We ran r2SCAN+rVV10 on EuIF (R$\bar{3}$m) and found that its volumetric mass density is 5.85 g/cm³, its energy relative to competing phases is 137 meV atom⁻¹ and its E$_{coh}$ per atom is 4.51 eV/atom. When elpasolite Rb$_{2}$NaNiF$_{6}$ is calculated with r2SCAN+U, the volume per atom is 14.7 Å³ per atom. When Th$_{2}$V$_{2}$Fe$_{15}$ (R$\bar{3}$m) is calculated with r²SCAN, the volume per atom is 14.3 Å³ per atom. When K2CuFeF6 (Fm-3m) is calculated with HSE, the theoretical E$_{g}$ (direct) is 1.37 eV.